Computed values

Formula  Space group  System  Theory  Remark  Result
rhombohedral Mn2HfSnO6  R3  -  mBJ  -  largest atomic spin magnetic moment 4.496 μB
SrAgVTe3  P21/m  -  DFT-HSE06  doubtful: it includes the strain energy of another functional's geometry  enthalpy of formation -1.0 eV per atom
ZnPS3  -  Cd_Zn in a sheet, 1 in 6  DFT-HSE06  -  theoretical widest gap in the density of states around EF 3.811 eV; theoretical energy separation between the highest filled and lowest empty states 3.811 eV
NiAu2  -  (001) film, about 13 Å thick, with Pd for the outermost Au  DFT-r2SCAN  -  density of states N(E) averaged over approximately EF ± 0.2 eV 0.634 states/eV per atom; spin polarisation near the Fermi level -54.90 %; largest atomic spin magnetic moment 0.901 μB
monoclinic silver antimonate  C2/m  Bi_Sb, 1 in 6  DFT (LDA)  doubtful: it includes the strain energy of another functional's geometry  ΔE_sub 2.2 eV
monoclinic MgPb2Sn3Te6  C2/m  Bi_Sn (site 2 of 2), 16.7% Bi  DFT-HSE06  -  theoretical widest gap in the density of states around EF 0.660 eV; theoretical energy separation between the highest filled and lowest empty states 0.000 eV
MgSc2In  Pmmm  (110) surface, 10.3 Å film  DFT-HSE06  doubtful: it includes the strain energy of another functional's geometry  γ_surf 1.2 J/m2
rhombohedral Y4Pd2Ag  R-3m  Co_Pd, 1 in 8  DFT-r2SCAN  -  a-axis lattice constant 4.977 Å; c-axis length 23.80 Å; average nearest-neighbor distance at the 8-coordinate dopant site 2.907 Å; relative change in volume per atom -1.300 %
FePt2  I4/mmm  (001) surface, 22.6 Å film  HSE12s  -  density of states N(E) averaged over approximately EF ± 0.2 eV 0.373 states/eV per atom; spin polarisation near the Fermi level -26.99 %; largest atomic spin magnetic moment 3.655 μB
MgHg2Te3  P3m1  Bi substituting for Te (site 3 of 6), 1 in 18  rVV10  doubtful: it includes the strain energy of another functional's geometry  ΔE_sub 1.3 eV
orthorhombic Y3Ru2Al9  Immm  Vac_Y (q = 0) (17-fold site), 42-atom cell  TPSS  -  density of states N(E) averaged over approximately EF ± 0.4 eV 0.476 states/eV per atom
tetragonal WPdNi6  P4/mmm  In_Pd, 1 in 4  MACE-MPA-0 (machine-learned potential)  -  ΔE_sub -0.5 eV
tetragonal Sr2Ir4InGe3  P-4m2  Vac_Ir (q = 0) (site 1 of 3), 30-atom cell  r2SCAN+SOC  -  density of states N(E) averaged over approximately EF ± 0.4 eV 0.459 states/eV per atom
orthorhombic Hf2Cu3Ga  Fmmm  Vac_Ga (q = 0), 36-atom cell  DFT-r2SCAN  -  density of states N(E) averaged over approximately EF ± 0.4 eV 0.673 states/eV per atom
Be17Ta2  R-3m  neutral Be-on-Ta antisite, 38-atom cell  HISS  -  density of states N(E) averaged over approximately EF ± 0.4 eV 0.118 states/eV per atom
hexagonal Zr2PdAl3  P6_3/mmc  Li_Pd, 1 in 6  mBEEF  -  density of states N(E) averaged over approximately EF ± 0.4 eV 0.815 states/eV per atom
rhombohedral W3Mo3RuIr  R3  Pt_Ir, 1 in 4  DFT (LDA)  doubtful: it includes the strain energy of another functional's geometry  ΔE_sub 0.1 eV
cubic Mg3CdSe4  P-43m  Sb_Se, 1 in 16  r2SCAN+rVV10  -  M_tot per cell 1 μB; largest atomic spin magnetic moment 0.312 μB
tetragonal beryllium telluride  P4_2/mnm  S_Te, 1 in 16  DFT-r2SCAN  -  ΔE_sub -1.0 eV
hexagonal SrPd3Au2  P6/mmm  Au_Pd (q = 0), 36-atom cell  DFT-r2SCAN  -  mean radial shift ⟨Δr⟩ of the defect's first neighbours (negative if inward) 0.024 Å; greatest distance moved by any host atom 0.037 Å
monoclinic LaLuNb2O8  P2  Vac_Nb (q = 0) (6-fold site), 24-atom cell  DSH  -  theoretical energy separation between the highest filled and lowest empty states 0.411 eV; M_tot per cell 5 μB; largest atomic spin magnetic moment 1.310 μB
(001)-oriented triclinic FePdNi3 surface  P-1  10.7 Å film  DFT-r2SCAN  -  γ_surf 2.8 J/m2
tetragonal Zr3Al2  P4_2/mnm  Hf_Zr (site 2 of 3), 1 in 24  DFT-HSE06  -  density of states N(E) averaged over approximately EF ± 0.4 eV 0.746 states/eV per atom
tetragonal HfIrGa5  P4/mmm  Ge_Ga (12-fold site), 20% Ge  HSEsol  -  density of states N(E) averaged over approximately EF ± 0.4 eV 0.279 states/eV per atom
hexagonal Ti4AuZnC2  P-6m2  B_C, 1 in 8  BEEF-vdW  doubtful: it includes the strain energy of another functional's geometry  ΔE_sub 1.3 eV
monoclinic Ba2Ca7Se3Te6  Cm  -  DFT-HSE06  -  average bond length from Ca to its 6 closest atoms 3.167 Å; average bond length from Ba to its 6 closest atoms 3.329 Å
monoclinic Ag2Cu3In  Cm  -  DFT-PBEsol  -  enthalpy of formation 0.1 eV per atom
orthorhombic MgAu6Zn5  Immm  -  DFT-PBEsol  -  B0 132 GPa
trigonal AlMoCN  P3m1  Mo_Al (q = 0), 36-atom cell, from the pure elements  DFT-PBEsol  -  defect formation energy 1.8 eV
Ti5Ru6Sb  Immm  (001) surface, 19.6 Å film  DFT-HSE06  doubtful: it includes the strain energy of another functional's geometry  γ_surf 3.0 J/m2
WPd4  -  (001) film, about 8 Å thick  DFT-PBEsol  -  a-axis lattice constant 6.167 Å; mean NN distance 2.614 Å; thickness d from the bottommost to the topmost atom 5.783 Å
(100)-oriented orthorhombic MgCd2S2Se surface  Imm2  4.1 Å film  DFT-HSE06  -  E_vac − E_VBM 6.6 eV